First-principles data

Q: What does DFT-PBE give for FeNiPdRh in Pmmm?
A: The electronic density of states near the Fermi level (within about 0.2 eV) is 0.771 states/eV per atom, the mean magnitude of the group velocity on the Fermi surface is 3.610 10⁵ m/s, the spin polarization near E_F is -18.02 % and the largest on-site spin moment is 3.110 Bohr magnetons.

Task: estimate the DFT-PBE result for GdO2Y in R3m (biaxial ε_∥ = +2%, (0001) plane) (remark: doubtful).
Answer: electronic density of states near the Fermi level (within about 0.2 eV) 0.801 states/eV per atom and spin polarization near E_F 4.50 %

Q: What does DFT-PBE give for HfRuSi4 in Amm2 (at 4 gigapascals)?
A: The calculated energy band gap is 0.00 eV.

Task: estimate the LDA+U result for NbO5Ta in Pmc21.
Answer: calculated smallest direct gap 2.609 eV

Task: estimate the Tersoff (force field) result for 4H-SiC in P63mc (+1.5% biaxial strain in the (0001) plane).
Answer: wavenumber of the lowest-lying optical phonon at the Brillouin zone centre (negative if imaginary) 230.2 cm⁻¹

Task: estimate the DFT-PBE result for Ca2O6PbSn in P4/mmm (remark: doubtful).
Answer: electronic density of states near the Fermi level (within about 0.2 eV) 0.025 states/eV per atom

Q: What does DFT-PBEsol give for LiCuS2 in Pnnm (-3% biaxial strain in the (010) plane)?
A: The longest S–neighbour distance in the first coordination sphere is 2.208 Å and the (010) out-of-plane strain is 3.037 %.

Q: What does PET-OMAD-S (machine-learned potential) give for InGaSe2 in P4/mmm (+1.5% biaxial strain in the (001) plane) (remark: without LO-TO splitting)?
A: The ω_max(Γ) is 166 cm⁻¹.

Task: estimate the RPBE result for Mo2Ru3 in R-3m.
Answer: formation energy 0.14 eV/atom

Q: What does DFT-HSE06 give for Ge2Sc2Se5 in P-3m1?
A: The calculated smallest direct gap is 1.192 eV.

Q: What does DFT (LDA) give for theta-tantalum nitride in P-6m2 (uniaxial strain ∥ [0001]: +3.6%)?
A: The calculated energy band gap is 0.00 eV.
Experimentally, unstrained TaN (ε, hexagonal, P-62m) has a band gap of 0 eV (a metal, no gap).

Q: What does DFT-PBE give for N5Ta4V in P-6m2 (biaxial ε_∥ = -1.6%, (0001) plane)?
A: The electronic density of states near the Fermi level (within about 0.2 eV) is 0.054 states/eV per atom.